DFT results

Calculations on Li on Zn's site next to N on O's site in InGaZnO4 (P2/m) (an ordered alloy) with DFT-HSE06 yield a complex binding energy (positive = bound) for Fermi energy at mid-gap of 0.04 eV, a complex binding energy (positive = bound) for Fermi energy at the conduction band edge of -0.70 eV and a complex binding energy (positive = bound) for neutral defects of 0.43 eV.
With DFT-r2SCAN, we obtain for the vacancy–Si complex (V_Al–Si_Al) in sapphire (Al₂O₃) (remark: Si_Al–v_Al can rearrange into a lower defect; v_Al can rearrange into a lower defect) a complex binding energy (positive = bound) for (Si_Al-V_Al)⁺¹ from Si_Al⁺¹ + V_Al⁰ of 0.63 eV, a complex binding energy (positive = bound) for (Si_Al-V_Al)⁰ from Si_Al⁺¹ + V_Al⁻¹ of 1.05 eV, a complex binding energy (positive = bound) for (Si_Al-V_Al)⁻¹ from Si_Al⁺¹ + V_Al⁻² of 1.35 eV and a complex binding energy (positive = bound) for (Si_Al-V_Al)⁻² from Si_Al⁺¹ + V_Al⁻³ of 1.64 eV.